Relaxed structures from a DFT study of interstitial F at the prismatic ⟨a⟩ edge dislocation in Zr (P63/mmc)

They can include metastable forms and reference structures, such as a clean host or a free molecule. Learned potentials proposed many of the starting structures, and made any amorphous part.

The defect in the dipole's cell (FZr648), relaxed in PBEsol with the first 414 atoms held:
649
Lattice="42.8226 0 0 1.4974 33.2304 0 0 0 10.2462" pbc="T T T"
Zr 22.397 1.718 0.001
Zr 19.105 1.843 0.001
Zr 2.595 1.905 0.001
Zr 5.899 1.98 0.001
Zr 9.207 1.999 0
Zr 12.515 1.992 0
Zr 15.815 1.95 0.001
Zr 27.325 4.314 0.002
Zr 24.057 4.397 0.002
Zr 40.414 4.427 0.001
Zr 20.778 4.509 0.001
Zr 0.894 4.551 0.001
Zr 17.471 4.646 0.001
Zr 4.231 4.682 0.001
Zr 7.544 4.727 0
Zr 10.853 4.735 0
Zr 14.162 4.714 0.001
Zr 28.981 7.032 0.002
Zr 32.212 7.011 0.002
Zr 35.45 7.041 0.002
Zr 25.745 7.098 0.002
Zr 38.702 7.116 0.001
Zr 22.488 7.199 0.002
Zr 41.988 7.227 0.001
Zr 19.185 7.325 0.002
Zr 2.51 7.369 0
Zr 5.886 7.537 -0.001
Zr 15.815 7.493 0.002
Zr 9.193 7.571 0
Zr 12.492 7.559 0
Zr 27.467 9.833 0.002
Zr 30.615 9.784 0.002
Zr 33.768 9.786 0.002
Zr 36.917 9.84 0.002
Zr 24.33 9.92 0.002
Zr 40.05 9.937 0.001
Zr 21.213 10.041 0.002
Zr 43.151 10.082 0
Zr 18.153 10.219 0.001
Zr 3.355 10.304 0
Zr 6.324 10.525 0
Zr 15.158 10.459 0
Zr 9.267 10.57 -0.001
Zr 12.204 10.558 0.001
Zr 29.077 12.608 0.002
Zr 32.178 12.577 0.002
Zr 35.278 12.61 0.002
Zr 25.98 12.685 0.002
Zr 38.373 12.695 0.002
Zr 22.896 12.801 0.002
Zr 41.447 12.831 0.001
Zr 1.659 13.036 0
Zr 19.847 12.976 0.001
Zr 4.687 13.236 0
Zr 16.818 13.181 0.001
Zr 7.727 13.33 0
Zr 10.751 13.344 0
Zr 13.777 13.309 0.001
Zr 27.572 15.465 0.002
Zr 24.507 15.57 0.001
Zr 21.46 15.733 0.001
Zr 42.86 15.772 0.001
Zr 18.414 15.911 0.001
Zr 3.085 15.954 0
Zr 15.351 16.044 0
Zr 6.154 16.076 0
Zr 9.221 16.135 0
Zr 12.281 16.124 0
Zr 23.054 18.491 0.001
Zr 19.999 18.65 0.001
Zr 4.565 18.797 0
Zr 16.923 18.771 0
Zr 7.654 18.88 0
Zr 10.747 18.906 0
Zr 13.839 18.861 0
Zr 21.606 21.376 0
Zr 18.519 21.497 0
Zr 6.061 21.604 0
Zr 12.302 21.647 0
Zr 15.416 21.59 0
Zr 9.18 21.653 0
Zr 20.145 24.205 0
Zr 17.028 24.303 0
Zr 7.579 24.374 0
Zr 10.735 24.395 0
Zr 13.888 24.37 0
Zr 22.065 26.892 0
Zr 18.805 26.991 0
Zr 5.873 27.066 0.001
Zr 9.109 27.109 0
Zr 12.341 27.111 0
Zr 15.57 27.069 0
Zr 20.538 29.638 0
Zr 17.263 29.738 0
Zr 7.441 29.791 0
Zr 10.717 29.817 0
Zr 13.992 29.8 0
Zr 22.217 32.285 0.001
Zr 18.929 32.405 0.001
Zr 5.774 32.464 0.001
Zr 9.064 32.509 0
Zr 12.359 32.514 0
Zr 15.648 32.483 0.001
Zr 20.722 0.927 2.562
Zr 17.437 1.04 2.562
Zr 4.252 1.104 2.562
Zr 7.548 1.144 2.562
Zr 10.858 1.146 2.562
Zr 14.158 1.115 2.562
Zr 25.674 3.481 2.563
Zr 22.4 3.577 2.563
Zr 42.074 3.641 2.563
Zr 19.111 3.702 2.562
Zr 2.565 3.772 2.562
Zr 5.868 3.815 2.562
Zr 9.192 3.811 2.562
Zr 12.52 3.81 2.562
Zr 15.829 3.793 2.562
Zr 30.59 6.118 2.563
Zr 33.822 6.127 2.563
Zr 24.126 6.227 2.563
Zr 27.36 6.154 2.563
Zr 37.06 6.177 2.563
Zr 20.871 6.325 2.563
Zr 40.314 6.259 2.563
Zr 0.78 6.364 2.562
Zr 4.149 6.444 2.561
Zr 7.514 6.436 2.561
Zr 10.855 6.436 2.562
Zr 14.204 6.439 2.563
Zr 17.565 6.43 2.563
Zr 32.183 8.837 2.564
Zr 25.886 8.916 2.563
Zr 29.029 8.854 2.564
Zr 35.339 8.866 2.564
Zr 38.481 8.937 2.563
Zr 22.765 9.011 2.563
Zr 41.598 9.038 2.562
Zr 19.672 9.122 2.563
Zr 1.852 9.156 2.561
Zr 7.788 9.242 2.561
Zr 10.742 9.245 2.56
Zr 13.693 9.245 2.559
Zr 4.849 9.253 2.56
Zr 16.643 9.253 2.563
Zr 27.494 11.63 2.563
Zr 30.61 11.58 2.564
Zr 33.733 11.583 2.563
Zr 36.851 11.641 2.563
Zr 24.39 11.719 2.563
Zr 39.957 11.738 2.563
Zr 21.299 11.835 2.563
Zr 43.042 11.869 2.562
Zr 3.256 12.031 2.561
Zr 18.245 11.991 2.562
Zr 6.252 12.135 2.561
Zr 9.245 12.12 2.561
Zr 12.247 12.128 2.562
Zr 15.234 12.129 2.562
Zr 25.983 14.445 2.563
Zr 29.068 14.361 2.563
Zr 22.905 14.56 2.562
Zr 41.419 14.58 2.563
Zr 19.847 14.716 2.562
Zr 1.649 14.751 2.562
Zr 4.686 14.91 2.562
Zr 16.806 14.877 2.562
Zr 7.721 14.977 2.562
Zr 10.741 14.984 2.562
Zr 13.764 14.97 2.562
Zr 24.488 17.296 2.563
Zr 21.44 17.472 2.562
Zr 18.396 17.64 2.562
Zr 3.083 17.668 2.562
Zr 6.146 17.778 2.561
Zr 9.209 17.829 2.561
Zr 12.265 17.821 2.561
Zr 15.333 17.754 2.562
Zr 23.052 20.226 2.562
Zr 20.008 20.408 2.561
Zr 16.929 20.532 2.562
Zr 4.534 20.555 2.562
Zr 7.631 20.631 2.562
Zr 13.832 20.615 2.561
Zr 10.731 20.654 2.562
Zr 21.695 23.168 2.561
Zr 18.584 23.295 2.561
Zr 6 23.404 2.562
Zr 12.303 23.443 2.561
Zr 15.45 23.387 2.561
Zr 9.15 23.45 2.561
Zr 20.449 26.014 2.561
Zr 17.187 26.119 2.561
Zr 7.483 26.199 2.562
Zr 10.718 26.221 2.562
Zr 13.95 26.192 2.561
Zr 22.161 28.705 2.562
Zr 18.88 28.819 2.561
Zr 5.808 28.908 2.562
Zr 15.611 28.906 2.561
Zr 9.079 28.956 2.562
Zr 12.346 28.957 2.561
Zr 20.542 31.496 2.562
Zr 17.265 31.596 2.562
Zr 7.425 31.656 2.562
Zr 10.708 31.683 2.562
Zr 13.991 31.662 2.562
Zr 22.397 1.718 5.124
Zr 19.105 1.843 5.124
Zr 2.595 1.905 5.124
Zr 5.899 1.98 5.124
Zr 9.207 1.999 5.123
Zr 12.515 1.992 5.123
Zr 15.815 1.95 5.124
Zr 27.325 4.314 5.125
Zr 24.057 4.397 5.125
Zr 40.414 4.427 5.124
Zr 20.778 4.509 5.124
Zr 0.894 4.551 5.124
Zr 17.471 4.646 5.124
Zr 4.231 4.682 5.124
Zr 7.544 4.728 5.123
Zr 10.853 4.735 5.123
Zr 14.162 4.714 5.124
Zr 28.981 7.032 5.125
Zr 32.212 7.011 5.125
Zr 35.45 7.041 5.125
Zr 25.745 7.098 5.125
Zr 38.702 7.116 5.125
Zr 22.489 7.199 5.125
Zr 41.988 7.227 5.124
Zr 19.185 7.325 5.125
Zr 2.51 7.369 5.123
Zr 5.886 7.537 5.122
Zr 15.815 7.493 5.125
Zr 9.193 7.571 5.123
Zr 12.492 7.559 5.123
Zr 27.467 9.833 5.125
Zr 30.615 9.784 5.125
Zr 33.768 9.786 5.125
Zr 36.917 9.84 5.125
Zr 24.33 9.92 5.125
Zr 40.05 9.937 5.124
Zr 21.213 10.041 5.125
Zr 43.151 10.082 5.123
Zr 18.153 10.219 5.124
Zr 3.355 10.304 5.123
Zr 6.324 10.525 5.123
Zr 15.158 10.459 5.123
Zr 9.267 10.57 5.123
Zr 12.204 10.558 5.124
Zr 29.077 12.608 5.125
Zr 32.178 12.577 5.125
Zr 35.278 12.609 5.125
Zr 25.98 12.685 5.125
Zr 38.373 12.694 5.125
Zr 22.896 12.801 5.125
Zr 41.447 12.831 5.124
Zr 1.659 13.036 5.123
Zr 19.847 12.975 5.125
Zr 4.687 13.236 5.123
Zr 16.818 13.181 5.124
Zr 7.727 13.33 5.123
Zr 10.75 13.344 5.123
Zr 13.776 13.309 5.124
Zr 27.572 15.465 5.125
Zr 24.507 15.57 5.124
Zr 21.46 15.733 5.124
Zr 42.86 15.772 5.124
Zr 18.414 15.911 5.124
Zr 3.085 15.954 5.123
Zr 15.351 16.044 5.124
Zr 6.154 16.076 5.123
Zr 9.221 16.135 5.123
Zr 12.281 16.124 5.123
Zr 23.054 18.491 5.124
Zr 19.999 18.65 5.124
Zr 4.565 18.797 5.123
Zr 16.923 18.771 5.124
Zr 7.654 18.88 5.123
Zr 10.747 18.906 5.123
Zr 13.839 18.861 5.123
Zr 21.606 21.376 5.123
Zr 18.519 21.497 5.123
Zr 6.061 21.604 5.123
Zr 12.302 21.647 5.123
Zr 15.416 21.59 5.123
Zr 9.18 21.653 5.123
Zr 20.145 24.205 5.123
Zr 17.028 24.303 5.123
Zr 7.579 24.374 5.123
Zr 10.735 24.395 5.123
Zr 13.888 24.37 5.123
Zr 22.065 26.892 5.123
Zr 18.805 26.991 5.123
Zr 5.873 27.066 5.124
Zr 9.109 27.109 5.123
Zr 12.341 27.111 5.123
Zr 15.57 27.069 5.123
Zr 20.538 29.638 5.123
Zr 17.263 29.738 5.123
Zr 7.441 29.791 5.123
Zr 10.717 29.817 5.123
Zr 13.992 29.8 5.123
Zr 22.217 32.285 5.124
Zr 18.929 32.405 5.124
Zr 5.774 32.464 5.124
Zr 9.064 32.509 5.124
Zr 12.359 32.514 5.123
Zr 15.648 32.483 5.124
Zr 20.722 0.927 7.685
Zr 17.437 1.04 7.685
Zr 4.252 1.104 7.685
Zr 7.547 1.144 7.685
Zr 10.857 1.146 7.685
Zr 14.158 1.115 7.685
Zr 25.674 3.481 7.686
Zr 22.4 3.577 7.686
Zr 42.074 3.641 7.686
Zr 19.111 3.702 7.685
Zr 2.565 3.772 7.686
Zr 5.868 3.815 7.685
Zr 9.192 3.811 7.685
Zr 12.52 3.81 7.685
Zr 15.829 3.793 7.685
Zr 30.59 6.118 7.686
Zr 33.822 6.127 7.686
Zr 24.126 6.227 7.686
Zr 27.36 6.154 7.686
Zr 37.06 6.177 7.686
Zr 20.871 6.325 7.686
Zr 40.314 6.259 7.686
Zr 0.78 6.364 7.685
Zr 4.149 6.444 7.684
Zr 7.513 6.436 7.684
Zr 10.855 6.436 7.685
Zr 14.203 6.439 7.686
Zr 17.565 6.43 7.686
Zr 32.183 8.837 7.687
Zr 25.886 8.916 7.686
Zr 29.029 8.854 7.687
Zr 35.339 8.866 7.687
Zr 38.481 8.937 7.686
Zr 22.765 9.011 7.686
Zr 41.598 9.038 7.685
Zr 19.672 9.122 7.686
Zr 1.852 9.156 7.684
Zr 7.788 9.242 7.684
Zr 10.742 9.245 7.683
Zr 13.693 9.245 7.682
Zr 4.849 9.253 7.683
Zr 16.643 9.253 7.686
Zr 27.495 11.63 7.686
Zr 30.61 11.58 7.687
Zr 33.733 11.583 7.687
Zr 36.851 11.641 7.686
Zr 24.39 11.719 7.686
Zr 39.957 11.738 7.686
Zr 21.299 11.835 7.686
Zr 43.042 11.869 7.685
Zr 3.256 12.031 7.684
Zr 18.245 11.991 7.685
Zr 6.252 12.135 7.684
Zr 9.245 12.12 7.684
Zr 12.247 12.129 7.685
Zr 15.234 12.129 7.685
Zr 25.983 14.445 7.686
Zr 29.068 14.36 7.687
Zr 22.905 14.56 7.686
Zr 41.419 14.58 7.686
Zr 19.847 14.716 7.685
Zr 1.649 14.751 7.685
Zr 4.686 14.91 7.685
Zr 16.806 14.877 7.685
Zr 7.721 14.977 7.685
Zr 10.741 14.984 7.685
Zr 13.764 14.969 7.685
Zr 24.488 17.296 7.686
Zr 21.44 17.472 7.685
Zr 18.396 17.64 7.685
Zr 3.083 17.668 7.685
Zr 6.146 17.778 7.684
Zr 9.209 17.829 7.684
Zr 12.265 17.821 7.684
Zr 15.333 17.754 7.685
Zr 23.052 20.226 7.685
Zr 20.008 20.408 7.684
Zr 16.929 20.532 7.684
Zr 4.534 20.555 7.685
Zr 7.631 20.631 7.685
Zr 13.832 20.615 7.684
Zr 10.731 20.654 7.685
Zr 21.695 23.168 7.684
Zr 18.584 23.295 7.684
Zr 6 23.404 7.685
Zr 12.303 23.443 7.684
Zr 15.45 23.387 7.684
Zr 9.15 23.45 7.684
Zr 20.449 26.014 7.684
Zr 17.187 26.119 7.684
Zr 7.483 26.199 7.685
Zr 10.719 26.221 7.684
Zr 13.95 26.192 7.684
Zr 22.161 28.705 7.685
Zr 18.88 28.819 7.685
Zr 5.808 28.908 7.685
Zr 15.611 28.906 7.684
Zr 9.079 28.956 7.684
Zr 12.346 28.957 7.685
Zr 20.542 31.496 7.685
Zr 17.265 31.596 7.685
Zr 7.425 31.656 7.685
Zr 10.708 31.683 7.685
Zr 13.991 31.662 7.685
Zr 32.242 1.524 0.004
Zr 25.673 1.622 0
Zr 28.949 1.559 0.001
Zr 35.514 1.565 0.003
Zr 38.805 1.66 0
Zr 30.594 4.262 0.001
Zr 33.857 4.273 0.005
Zr 37.126 4.33 0
Zr 30.635 15.392 0.002
Zr 33.696 15.398 0.004
Zr 36.762 15.464 0.004
Zr 39.818 15.593 0.003
Zr 29.13 18.246 0.001
Zr 32.143 18.215 0.004
Zr 35.178 18.242 0.007
Zr 26.09 18.335 0.003
Zr 38.208 18.351 0.004
Zr 41.249 18.517 0.003
Zr 1.484 18.676 0
Zr 27.652 21.085 0.008
Zr 30.637 21.089 -0.001
Zr 36.62 21.107 0.005
Zr 24.649 21.218 -0.001
Zr 42.68 21.396 0
Zr 2.951 21.513 0
Zr 26.238 23.964 0.002
Zr 29.168 23.979 0.002
Zr 32.103 23.956 0.033
Zr 23.226 24.094 0.001
Zr 1.299 24.214 0.002
Zr 4.428 24.309 0
Zr 30.431 29.41 0.004
Zr 33.781 29.372 0.003
Zr 23.825 29.515 -0.001
Zr 40.425 29.504 0.004
Zr 35.412 32.044 0.032
Zr 25.498 32.181 0.001
Zr 2.493 32.378 0
Zr 35.465 26.735 0.065
F 35.463 26.548 2.416
Zr 27.281 0.746 2.562
Zr 30.563 0.724 2.563
Zr 33.885 0.741 2.566
Zr 24.006 0.817 2.562
Zr 37.196 0.8 2.562
Zr 40.489 0.907 2.563
Zr 0.967 1.027 2.562
Zr 28.939 3.431 2.563
Zr 32.214 3.412 2.563
Zr 35.503 3.449 2.564
Zr 38.782 3.536 2.563
Zr 32.161 14.323 2.564
Zr 35.256 14.364 2.564
Zr 38.344 14.453 2.564
Zr 30.613 17.086 2.563
Zr 33.681 17.099 2.565
Zr 27.547 17.171 2.563
Zr 36.754 17.173 2.566
Zr 39.814 17.32 2.564
Zr 42.857 17.503 2.562
Zr 29.109 19.903 2.561
Zr 32.13 19.857 2.565
Zr 35.166 19.902 2.568
Zr 26.073 20.027 2.563
Zr 38.196 20.051 2.566
Zr 41.223 20.259 2.563
Zr 1.449 20.432 2.562
Zr 33.588 22.577 2.584
Zr 30.672 22.688 2.552
Zr 27.726 22.754 2.568
Zr 36.528 22.814 2.56
Zr 24.736 22.979 2.561
Zr 39.509 23.017 2.554
Zr 42.573 23.185 2.562
Zr 2.863 23.31 2.562
Zr 33.477 25.517 2.581
Zr 27.095 25.728 2.561
Zr 30.349 25.694 2.565
Zr 37.495 25.69 2.578
Zr 23.753 25.888 2.562
Zr 40.624 25.924 2.56
Zr 43.85 26.035 2.562
Zr 4.259 26.129 2.562
Zr 28.758 28.524 2.561
Zr 32.082 28.504 2.556
Zr 25.462 28.576 2.562
Zr 38.803 28.599 2.555
Zr 35.443 28.733 2.589
Zr 42.114 28.725 2.561
Zr 2.555 28.832 2.562
Zr 30.402 31.25 2.563
Zr 27.115 31.281 2.562
Zr 33.678 31.278 2.566
Zr 37.148 31.311 2.567
Zr 23.831 31.374 2.562
Zr 40.409 31.389 2.563
Zr 43.695 31.502 2.562
Zr 4.152 31.594 2.562
Zr 32.239 1.524 5.124
Zr 25.673 1.622 5.126
Zr 28.95 1.559 5.126
Zr 35.517 1.564 5.124
Zr 38.805 1.661 5.126
Zr 42.108 1.778 5.127
Zr 30.594 4.263 5.127
Zr 33.857 4.271 5.122
Zr 37.126 4.33 5.127
Zr 30.635 15.392 5.126
Zr 33.696 15.398 5.125
Zr 36.763 15.464 5.126
Zr 39.818 15.594 5.124
Zr 29.129 18.245 5.123
Zr 32.142 18.214 5.125
Zr 35.178 18.242 5.125
Zr 26.09 18.334 5.124
Zr 38.207 18.353 5.126
Zr 41.248 18.518 5.123
Zr 1.484 18.676 5.123
Zr 27.65 21.084 5.124
Zr 30.634 21.085 5.108
Zr 36.614 21.111 5.125
Zr 24.649 21.218 5.125
Zr 39.624 21.237 5.123
Zr 42.678 21.397 5.127
Zr 2.95 21.513 5.123
Zr 34.999 23.911 5.137
Zr 26.237 23.964 5.117
Zr 29.165 23.979 5.136
Zr 32.092 23.957 5.14
Zr 23.226 24.094 5.123
Zr 41.018 24.105 5.122
Zr 1.297 24.217 5.122
Zr 4.428 24.309 5.124
Zr 25.369 26.794 5.125
Zr 28.716 26.793 5.131
Zr 32.068 26.771 5.119
Zr 38.938 26.805 5.133
Zr 42.231 26.895 5.137
Zr 2.652 26.992 5.125
Zr 27.107 29.436 5.126
Zr 30.428 29.412 5.116
Zr 33.763 29.38 5.13
Zr 37.123 29.369 5.139
Zr 23.825 29.515 5.125
Zr 40.427 29.507 5.117
Zr 43.723 29.632 5.128
Zr 4.175 29.731 5.126
Zr 35.413 32.031 5.096
Zr 28.782 32.106 5.126
Zr 32.085 32.072 5.136
Zr 38.713 32.137 5.139
Zr 25.498 32.181 5.124
Zr 42.013 32.255 5.128
Zr 2.493 32.378 5.125
Zr 33.624 21.035 5.152
Zr 37.968 23.997 5.154
Zr 35.472 26.728 5.187
Zr 27.29 0.742 7.686
Zr 30.58 0.716 7.689
Zr 33.879 0.697 7.684
Zr 24.008 0.815 7.685
Zr 37.171 0.788 7.689
Zr 40.474 0.9 7.686
Zr 0.964 1.025 7.685
Zr 28.943 3.427 7.686
Zr 32.226 3.405 7.687
Zr 35.488 3.441 7.686
Zr 38.776 3.531 7.686
Zr 32.163 14.323 7.687
Zr 35.255 14.363 7.687
Zr 38.344 14.452 7.687
Zr 30.612 17.088 7.687
Zr 33.68 17.096 7.688
Zr 27.546 17.168 7.686
Zr 36.751 17.169 7.688
Zr 39.812 17.314 7.686
Zr 42.857 17.498 7.685
Zr 29.107 19.9 7.685
Zr 32.126 19.861 7.688
Zr 35.17 19.891 7.691
Zr 26.073 20.022 7.687
Zr 38.199 20.039 7.687
Zr 41.226 20.246 7.685
Zr 1.45 20.429 7.685
Zr 30.633 22.641 7.674
Zr 33.549 22.629 7.701
Zr 27.707 22.734 7.691
Zr 36.51 22.764 7.679
Zr 24.736 22.986 7.684
Zr 39.508 22.987 7.679
Zr 42.563 23.184 7.683
Zr 2.857 23.31 7.684
Zr 27.123 25.712 7.685
Zr 30.432 25.663 7.69
Zr 33.773 25.685 7.682
Zr 37.083 25.811 7.702
Zr 23.752 25.889 7.684
Zr 40.508 25.891 7.687
Zr 43.821 26.027 7.686
Zr 4.252 26.129 7.685
Zr 28.774 28.517 7.686
Zr 32.069 28.505 7.681
Zr 35.389 28.496 7.694
Zr 25.47 28.57 7.685
Zr 38.787 28.601 7.682
Zr 42.074 28.718 7.685
Zr 2.54 28.826 7.685
Zr 30.422 31.232 7.686
Zr 33.744 31.237 7.691
Zr 27.118 31.276 7.685
Zr 37.047 31.262 7.69
Zr 23.834 31.372 7.685
Zr 40.375 31.366 7.687
Zr 43.687 31.498 7.685
Zr 4.148 31.593 7.685
Zr 35.007 23.907 10.12
Zr 42.108 1.777 10.245
Zr 33.627 21.038 10.244
Zr 39.626 21.232 10.24
Zr 37.97 23.993 10.22
Zr 41.027 24.098 10.239
Zr 25.369 26.794 10.244
Zr 28.717 26.792 10.239
Zr 32.075 26.768 10.241
Zr 38.929 26.798 10.238
Zr 42.231 26.894 10.234
Zr 2.653 26.991 10.245
Zr 27.107 29.435 10.245
Zr 37.096 29.36 10.236
Zr 43.723 29.631 10.243
Zr 4.175 29.73 10.244
Zr 28.783 32.105 10.244
Zr 32.086 32.067 10.242
Zr 38.71 32.129 10.239
Zr 42.011 32.253 10.243

The defect in the perfect supercell (FZr256), relaxed in PBEsol with the first 40 atoms held:
257
Lattice="25.4644 0 0 12.7322 22.0528 0 0 0 10.2462" pbc="T T T"
Zr 17.507 4.594 0
Zr 17.507 10.108 0
Zr 12.732 12.864 0
Zr 22.281 12.864 0
Zr 27.056 15.621 0
Zr 30.239 15.621 0
Zr 33.422 15.621 0
Zr 28.648 18.377 0
Zr 31.831 18.377 0
Zr 30.239 21.134 0
Zr 17.507 0.919 2.562
Zr 17.507 6.432 2.562
Zr 15.915 9.189 2.562
Zr 19.098 9.189 2.562
Zr 14.324 11.945 2.562
Zr 17.507 11.945 2.562
Zr 20.69 11.945 2.562
Zr 9.549 14.702 2.562
Zr 25.464 14.702 2.562
Zr 30.239 17.459 2.562
Zr 17.507 4.594 5.123
Zr 17.507 10.108 5.123
Zr 12.732 12.864 5.123
Zr 22.281 12.864 5.123
Zr 27.056 15.621 5.123
Zr 30.239 15.621 5.123
Zr 33.422 15.621 5.123
Zr 28.648 18.377 5.123
Zr 31.831 18.377 5.123
Zr 30.239 21.134 5.123
Zr 17.507 0.919 7.685
Zr 17.507 6.432 7.685
Zr 15.915 9.189 7.685
Zr 19.098 9.189 7.685
Zr 14.324 11.945 7.685
Zr 17.507 11.945 7.685
Zr 20.69 11.945 7.685
Zr 9.549 14.702 7.685
Zr 25.464 14.702 7.685
Zr 30.239 17.459 7.685
Zr 15.918 1.838 0
Zr 19.098 1.838 0
Zr 7.969 4.602 0.004
Zr 11.149 4.597 0.002
Zr 14.328 4.595 0.003
Zr 20.687 4.595 0.003
Zr 23.866 4.597 0.001
Zr 27.045 4.603 0.003
Zr 9.556 7.357 0.002
Zr 15.917 7.352 0.001
Zr 19.098 7.352 0.001
Zr 22.279 7.354 -0.001
Zr 25.46 7.358 0.002
Zr 11.143 10.11 0.003
Zr 14.325 10.108 0.001
Zr 20.69 10.108 0.001
Zr 23.872 10.111 0.003
Zr 30.24 10.119 0.001
Zr 9.551 12.866 0
Zr 15.916 12.863 0.001
Zr 19.099 12.863 0.001
Zr 25.464 12.866 0.001
Zr 11.141 15.62 0
Zr 14.324 15.618 0.002
Zr 20.692 15.618 0.003
Zr 23.874 15.62 0.001
Zr 15.914 18.371 0.001
Zr 19.103 18.37 0.001
Zr 17.509 21.12 0.002
Zr 23.883 21.129 0.001
Zr 36.596 21.129 0
F 4.774 2.757 1.28
Zr 4.775 0.84 2.615
Zr 1.579 0.912 2.555
Zr 7.969 0.911 2.558
Zr 11.147 0.917 2.559
Zr 14.326 0.918 2.559
Zr 20.686 0.918 2.558
Zr 23.864 0.916 2.559
Zr 3.116 3.715 2.616
Zr 6.431 3.712 2.62
Zr 9.558 3.689 2.576
Zr 12.734 3.676 2.564
Zr 15.916 3.675 2.562
Zr 19.096 3.675 2.562
Zr 22.278 3.676 2.563
Zr 25.453 3.688 2.577
Zr 4.774 6.446 2.558
Zr 7.973 6.432 2.577
Zr 11.149 6.437 2.561
Zr 14.325 6.433 2.563
Zr 20.688 6.433 2.563
Zr 23.863 6.437 2.56
Zr 27.039 6.434 2.576
Zr 6.368 9.195 2.559
Zr 9.55 9.19 2.564
Zr 12.734 9.19 2.563
Zr 22.279 9.189 2.563
Zr 25.462 9.19 2.563
Zr 28.643 9.196 2.56
Zr 7.958 11.948 2.559
Zr 11.14 11.946 2.562
Zr 23.871 11.947 2.561
Zr 27.054 11.948 2.559
Zr 30.238 11.949 2.562
Zr 12.731 14.7 2.561
Zr 15.915 14.699 2.563
Zr 19.098 14.699 2.563
Zr 22.282 14.7 2.561
Zr 28.647 14.703 2.561
Zr 31.83 14.703 2.561
Zr 17.506 17.447 2.56
Zr 11.138 17.455 2.558
Zr 14.322 17.456 2.563
Zr 20.69 17.455 2.563
Zr 23.874 17.455 2.559
Zr 27.056 17.458 2.561
Zr 33.42 17.458 2.561
Zr 12.726 20.209 2.558
Zr 15.921 20.199 2.576
Zr 19.091 20.199 2.575
Zr 22.285 20.208 2.559
Zr 25.467 20.212 2.562
Zr 28.648 20.214 2.561
Zr 31.829 20.214 2.561
Zr 35.009 20.213 2.563
Zr 3.181 1.836 5.107
Zr 6.369 1.836 5.111
Zr 9.56 1.846 5.111
Zr 12.738 1.839 5.121
Zr 15.918 1.838 5.123
Zr 19.098 1.838 5.123
Zr 22.278 1.839 5.12
Zr 25.454 1.846 5.11
Zr 4.776 4.599 5.11
Zr 11.151 4.6 5.128
Zr 14.329 4.596 5.125
Zr 20.686 4.596 5.124
Zr 23.864 4.601 5.128
Zr 6.378 7.357 5.112
Zr 9.559 7.357 5.128
Zr 12.738 7.354 5.126
Zr 15.918 7.352 5.124
Zr 19.098 7.352 5.124
Zr 22.277 7.354 5.126
Zr 25.456 7.358 5.127
Zr 28.637 7.357 5.111
Zr 7.961 10.112 5.121
Zr 11.144 10.111 5.125
Zr 14.326 10.109 5.124
Zr 20.689 10.109 5.125
Zr 23.871 10.111 5.124
Zr 27.053 10.112 5.121
Zr 30.24 10.105 5.121
Zr 9.551 12.866 5.123
Zr 15.916 12.863 5.124
Zr 19.099 12.862 5.125
Zr 25.464 12.866 5.123
Zr 28.647 12.865 5.121
Zr 31.832 12.865 5.122
Zr 11.141 15.62 5.123
Zr 14.323 15.617 5.124
Zr 17.508 15.616 5.126
Zr 20.692 15.617 5.124
Zr 23.874 15.62 5.123
Zr 12.732 18.374 5.12
Zr 15.917 18.367 5.128
Zr 19.1 18.367 5.127
Zr 22.284 18.373 5.121
Zr 25.465 18.377 5.121
Zr 35.015 18.377 5.121
Zr 14.325 21.121 5.11
Zr 20.69 21.121 5.111
Zr 23.871 21.136 5.121
Zr 27.057 21.135 5.121
Zr 33.422 21.135 5.121
Zr 36.609 21.136 5.121
Zr 7.979 4.607 5.158
Zr 27.036 4.607 5.157
Zr 17.508 21.11 5.157
Zr 1.57 0.906 7.648
Zr 7.977 0.905 7.65
Zr 4.772 6.456 7.65
Zr 4.773 0.915 7.696
Zr 11.149 0.913 7.679
Zr 14.327 0.917 7.683
Zr 20.685 0.917 7.683
Zr 23.862 0.913 7.679
Zr 3.179 3.676 7.695
Zr 6.368 3.677 7.698
Zr 9.559 3.668 7.696
Zr 12.736 3.674 7.687
Zr 15.916 3.675 7.685
Zr 19.096 3.675 7.685
Zr 22.276 3.674 7.686
Zr 25.453 3.667 7.696
Zr 7.956 6.445 7.696
Zr 11.137 6.43 7.686
Zr 14.324 6.431 7.687
Zr 20.689 6.431 7.686
Zr 23.875 6.43 7.686
Zr 27.056 6.445 7.696
Zr 6.365 9.199 7.679
Zr 9.55 9.192 7.687
Zr 12.731 9.189 7.686
Zr 22.281 9.19 7.687
Zr 25.462 9.193 7.687
Zr 28.646 9.199 7.68
Zr 7.958 11.949 7.683
Zr 11.141 11.946 7.685
Zr 23.872 11.946 7.685
Zr 27.054 11.949 7.684
Zr 30.238 11.951 7.681
Zr 12.731 14.7 7.685
Zr 15.914 14.701 7.686
Zr 19.099 14.701 7.686
Zr 22.282 14.7 7.685
Zr 28.646 14.704 7.684
Zr 31.83 14.703 7.684
Zr 11.137 17.455 7.683
Zr 14.32 17.454 7.686
Zr 17.506 17.461 7.686
Zr 20.692 17.454 7.686
Zr 23.875 17.455 7.684
Zr 27.057 17.457 7.684
Zr 33.42 17.457 7.684
Zr 12.722 20.209 7.679
Zr 15.902 20.209 7.695
Zr 19.109 20.209 7.695
Zr 22.29 20.209 7.68
Zr 25.468 20.212 7.681
Zr 28.648 20.214 7.684
Zr 31.828 20.214 7.684
Zr 35.008 20.212 7.682
Zr 3.119 1.801 10.186
Zr 6.434 1.798 10.191
Zr 9.56 1.825 10.23
Zr 12.735 1.838 10.244
Zr 22.28 1.838 10.243
Zr 25.456 1.825 10.229
Zr 4.774 4.672 10.19
Zr 6.36 7.367 10.23
Zr 12.737 7.354 10.245
Zr 28.655 7.368 10.231
Zr 7.959 10.11 10.244
Zr 27.056 10.111 10.244
Zr 28.648 12.867 10.245
Zr 31.831 12.867 10.245
Zr 17.508 15.617 10.245
Zr 12.732 18.376 10.243
Zr 22.284 18.376 10.244
Zr 25.467 18.377 10.244
Zr 35.013 18.377 10.245
Zr 14.309 21.134 10.229
Zr 20.707 21.133 10.23
Zr 27.058 21.133 10.245
Zr 33.421 21.133 10.245
